ordered Cd0.5Hg0.5S0.25Te0.75 (#156) by PBEsol => Hill-averaged shear modulus GH 12.96 GPa, isotropic Young's modulus in the Voigt–Reuss–Hill (VRH) scheme 35.38 GPa, C11 60.81 GPa, C12 37.36 GPa, C13 30.66 GPa, C33 75.32 GPa
GaTlSSe (#12) by DD-r²SCANH => computed minimum direct band gap 1.473 eV
MoZrSe3Te (#156), +1% biaxial strain in the (0001) plane by rVV10 => electronic density of states near the Fermi level (within about 0.2 eV) 0.423 states/eV per atom, strain energy 1.682 meV atom⁻¹, mean in-plane normal stress in the tension-positive convention 1.033 GPa
Al4PtPd (#123) by PET-OMAD-S (machine-learned potential) => polycrystalline shear wave velocity 2.617 km/s, ΘD (elastic) 339.9 K
CuKCl2 (#166) by HISS => computed electronic band gap 5.49 eV
Ag4Hf4ScY3 (#8) by PET-MAD-S 1.6 (machine-learned potential) => Hill-averaged shear modulus GH 28.40 GPa, isotropic Young's modulus in the Voigt–Reuss–Hill (VRH) scheme 75.17 GPa, highest zone-center phonon frequency of the computed cell 196.6 1/cm, excess enthalpy over a mechanical mixture of Cmcm ScHfAg and Cmcm YHfAg 9.541 meV atom⁻¹, VRH Poisson's ratio 0.324, longitudinal wave speed cL in a polycrystal 3.496 km/s
RbAcSe2 (P63/mmc) by r2SCAN => computed minimum direct band gap 3.109 eV
ordered MgSn0.5Si0.5As2 (#82) by HISS => computed electronic band gap 2.32 eV